First-principles data

According to HSE06 ΔSCF on r2SCAN+rVV10 geometries, a surface Ga atom (bonded to 3 O, and to W of the adsorbate; 1.8 Å below the adsorbate-free surface's top heavy atom) beside intact adsorbed W(CO)6 on clean a-InGaZnO4 slab (adsorption density 0.86 nm⁻²) (remark: its lab check passed, but had no case like this; one small patch, and a learned potential made the glass; a bond of the surface opens) has a Ga 2p3/2 core-level shift with respect to the substrate line of -0.04 eV.